Simulation summary

Q: What does transition-state theory on rev-vdW-DF2//r2SCAN+rVV10 give for the reaction O-H* + MoCp2H2 → O-MoH2(C5H5)* + CpH (MoCp2H2 = bis(cyclopentadienyl)dihydridomolybdenum) on hydroxylated ZrO2(-111) in the monoclinic phase, with 4.5 bridging OH/nm² (1.33 nm² supercell, gas pressure 10 Pa) (remark: this method missed its lab check on sticking probabilities; includes a rearrangement of the surface)?
A: The Arrhenius activation energy of the surface reaction starting from the adsorbed state at 250 °C is 1.43 eV and the decadic logarithm of the rate coefficient in s⁻¹ for reaction out of the adsorbed state at 250 °C is -1.1.

Task: estimate the transition-state theory on ωB97M-V//r2SCAN+rVV10 result for the reaction O-H* + Ru(dmpd)2 → O-Ru(dmpd)* + Hdmpd (Ru(dmpd)2 = bis(2,4-dimethylpentadienyl)ruthenium) on a-Ta2O5 with an OH site density of 4.7 sites/nm² (1.27 nm² supercell, gas pressure 10 Pa) (remark: r2SCAN+rVV10 missed its lab check on sticking probabilities; a higher saddle may lie on the way; an upper limit; one patch of a glass that a learned potential made; the slab has a lower form).
Answer: Arrhenius activation energy of the surface reaction starting from the adsorbed state at 250 °C 0.60 eV, decadic logarithm of the rate coefficient in s⁻¹ for reaction out of the adsorbed state at 250 °C 6.7 and decadic logarithm of the reaction probability per incident molecule at 250 °C 0.0

Task: estimate the transition-state theory on optB88-vdW//r2SCAN+rVV10 result for the reaction Hf(OtBu)4 → C16H35HfO4* + H* (by C-H scission; Hf(OtBu)4 = tetrakis(tert-butoxo)hafnium) at a full inhibitor layer of trimethoxy(propyl)silane (bound by Si(nPr)(OMe)3 → SiC5H13O2* + CH2O* + ½ H2; 2.0 per nm²) on bare W(110) (1.48 nm² cell, gas at 10 Pa) (remark: not checked against measurements; an unconfirmed saddle; the inhibitors move aside, over an unknown barrier; with estimated vibrations).
Answer: Arrhenius activation energy of the surface reaction starting from the adsorbed state at 250 °C 1.76 eV, decadic logarithm of the rate coefficient in s⁻¹ for reaction out of the adsorbed state at 250 °C -7.2, log10 of the backward rate constant (s⁻¹) at 250 °C 6.3 and decadic logarithm of the reaction probability per incident molecule at 250 °C -15.6

Q: What does transition-state theory on optB88-vdW//r2SCAN+rVV10 give for the reaction O-H* + SiH2(NEt2)2 → O-SiH2(NEt2)* + HNEt2 (SiH2(NEt2)2 = bis(diethylamino)silane) on a-SiO2 with an OH site density of 4.1 sites/nm² (1.45 nm² supercell, gas pressure 10 Pa) (remark: r2SCAN+rVV10 missed its lab check on sticking probabilities; one patch of a glass that a learned potential made; the reference surface relaxed to a lower form; the slab has a lower form)?
A: The Arrhenius activation energy of the surface reaction starting from the adsorbed state at 250 °C is 0.36 eV, the decadic logarithm of the rate coefficient in s⁻¹ for reaction out of the adsorbed state at 250 °C is 8.0, the log10 of the backward rate constant (s⁻¹) at 250 °C is 5.4 and the decadic logarithm of the reaction probability per incident molecule at 250 °C is 0.0.

Task: estimate the transition-state theory on r2SCAN+rVV10 result for the reaction Ru(tmm)(CO)3 → C7H5O3Ru* + H* (by C-H scission; Ru(tmm)(CO)3 = tricarbonyl(trimethylenemethane)ruthenium) at a full inhibitor layer of trimethoxy(propyl)silane (bound by Si(nPr)(OMe)3 → SiC6H15O3* + ½ H2; 1.9 per nm²) on bare Ru(0001) surface (1.57 nm² supercell, gas pressure 10 Pa) (remark: not checked against measurements; an unconfirmed saddle; the inhibitors move aside, over an unknown barrier; with estimated vibrations).
Answer: Arrhenius activation energy of the surface reaction starting from the adsorbed state at 250 °C 0.55 eV, log10(A / s⁻¹) for the reaction from the adsorbed state at 250 °C 12.5, decadic logarithm of the rate coefficient in s⁻¹ for reaction out of the adsorbed state at 250 °C 7.2, log10 of the backward rate constant (s⁻¹) at 250 °C 6.0 and decadic logarithm of the reaction probability per incident molecule at 250 °C -6.2

Q: What does transition-state theory on rev-vdW-DF2//r2SCAN+rVV10 give for the reaction O-H* + Hf(OtBu)4 → O-Hf(OtBu)3* + tBuOH (Hf(OtBu)4 = tetrakis(tert-butoxo)hafnium) at a full inhibitor layer of (dimethylamino)trimethylsilane (bound by SiMe3(NMe2) + H* → SiC3H9* + C2H7N; 2.5 per nm²) on a-HfO2 with an OH site density of 6.7 sites/nm² (1.19 nm² supercell, gas pressure 10 Pa) (remark: not checked against measurements; a surface atom is drawn up, over an unknown barrier; crowded by its periodic images; from a constrained structure, not a true saddle; one patch of a glass that a learned potential made; the top may be a constrained point on the way into the layer; with estimated vibrations)?
A: The Arrhenius activation energy of the surface reaction starting from the adsorbed state at 250 °C is 1.39 eV and the decadic logarithm of the rate coefficient in s⁻¹ for reaction out of the adsorbed state at 250 °C is -4.7.

Task: estimate the transition-state theory on HSE06-D3(BJ)//r2SCAN+rVV10 result for the reaction O-H* + Ru(acac)3 → O-Ru(acac)2* + Hacac (Ru(acac)3 = tris(acetylacetonato)ruthenium) on β-Si3N4(0001) with 6.0 OH and 6.0 NH per nm² (1.50 nm² cell, gas at 10 Pa) (remark: r2SCAN+rVV10 missed its lab check on sticking probabilities; a lower, reacted state exists; the saddle covers only part of the step; the slab has a lower form).
Answer: Arrhenius activation energy of the surface reaction starting from the adsorbed state at 250 °C 1.12 eV, decadic logarithm of the rate coefficient in s⁻¹ for reaction out of the adsorbed state at 250 °C 1.2, log10 of the backward rate constant (s⁻¹) at 250 °C 3.7 and decadic logarithm of the reaction probability per incident molecule at 250 °C -9.7

Q: What does transition-state theory on rev-vdW-DF2//r2SCAN+rVV10 give for the reaction Ru(dmbd)(CO)3 → Ru(CO)3* + dmbd* (Ru(dmbd)(CO)3 = tricarbonyl(2,3-dimethylbutadiene)ruthenium) at a full inhibitor layer of butylphosphonic acid (bound by BuPO3H2 → PC4H10O3* + ½ H2; 5.4 per nm²) on bare Cu(111) surface (1.48 nm² supercell, gas pressure 10 Pa) (remark: not checked against measurements; a surface atom is drawn up, over an unknown barrier; from a constrained structure, not a true saddle; its electronic state is in doubt; the top may be a constrained point on the way into the layer; with estimated vibrations)?
A: The Arrhenius activation energy of the surface reaction starting from the adsorbed state at 250 °C is 3.65 eV, the decadic logarithm of the rate coefficient in s⁻¹ for reaction out of the adsorbed state at 250 °C is -24.1 and the decadic logarithm of the reaction probability per incident molecule at 250 °C is -39.9.

Task: estimate the transition-state theory on rev-vdW-DF2//r2SCAN+rVV10 result for the reaction O-H* + GaMe3 → O-GaMe2* + CH4 (GaMe3 = trimethylgallium) at a full inhibitor layer of aniline (bound by aniline + OH* → C6H6N* + H2O; 4.5 per nm²), less one molecule per cell, on amorphous Al2O3 with 7.2 OH per nm² (1.11 nm² cell, gas at 10 Pa) (remark: not checked against measurements; a higher saddle may lie on the way; one patch of a glass that a learned potential made; the slab has a lower form; with estimated vibrations).
Answer: Arrhenius activation energy of the surface reaction starting from the adsorbed state at 250 °C 1.19 eV, decadic logarithm of the rate coefficient in s⁻¹ for reaction out of the adsorbed state at 250 °C -2.9, log10 of the backward rate constant (s⁻¹) at 250 °C -4.1 and decadic logarithm of the reaction probability per incident molecule at 250 °C -12.7

Task: estimate the transition-state theory on HSE06-D3(BJ)//r2SCAN+rVV10 result for the reaction Hacac → C5H7O2* + H* (Hacac = acetylacetone (enol)) on AlN(0001) with every outermost Al atom capped, 75% by NH2 and 25% by NH3 (1.00 nm² supercell, gas pressure 10 Pa) (remark: r2SCAN+rVV10 missed its lab check on sticking probabilities; from a constrained structure, not a true saddle; the polar slab has an unscreened field; with estimated vibrations).
Answer: Arrhenius activation energy of the surface reaction starting from the adsorbed state at 250 °C 0.63 eV, decadic logarithm of the rate coefficient in s⁻¹ for reaction out of the adsorbed state at 250 °C 6.8, log10 of the backward rate constant (s⁻¹) at 250 °C 7.2 and log10 of the one-way (forward) rate per site in s⁻¹ at 250 °C, with no reverse reaction -1.1

Q: What does transition-state theory on r2SCAN+rVV10 give for the reaction Si-H* + aniline → Si-NHPh* + H2 on Si(110) covered by a monolayer of hydrogen (one atom bound to each uppermost Si) (1.25 nm² supercell, gas pressure 10 Pa) (remark: this method missed its lab check on sticking probabilities; with estimated vibrations)?
A: The Arrhenius activation energy of the surface reaction starting from the adsorbed state at 250 °C is 2.07 eV, the log10(A / s⁻¹) for the reaction from the adsorbed state at 250 °C is 11.5, the decadic logarithm of the rate coefficient in s⁻¹ for reaction out of the adsorbed state at 250 °C is -8.5, the log10 of the backward rate constant (s⁻¹) at 250 °C is -7.6 and the decadic logarithm of the reaction probability per incident molecule at 250 °C is -21.3.

Q: What does transition-state theory on rev-vdW-DF2//r2SCAN+rVV10 give for the reaction O-H* + TiCl4 → O-TiCl3* + HCl on Cu2O(100) with 5.6 bridging OH per 100 Å² (model for the native oxide on copper) (1.43 nm² supercell, gas pressure 10 Pa) (remark: this method missed its lab check on sticking probabilities; includes a rearrangement of the surface; with estimated vibrations)?
A: The Arrhenius activation energy of the surface reaction starting from the adsorbed state at 250 °C is 0.45 eV and the decadic logarithm of the rate coefficient in s⁻¹ for reaction out of the adsorbed state at 250 °C is 8.0.